DFT results

r2SCAN+rVV10 with HSE06 band edges predicts that S-site N (NS) in Ba₆Te₃SeS₂ (C2/m, no. 12) has an acceptor ionization energy (-/0) of 1.28 eV and a (-/0) charge transition level below the CBM of 1.07 eV.
r²SCAN predicts that a neutral vacancy on the W sublattice (VW) in Al₂Pt₉W (P4/mmm, no. 123) (in the tungsten-rich limit) has a formation energy of -0.3 eV.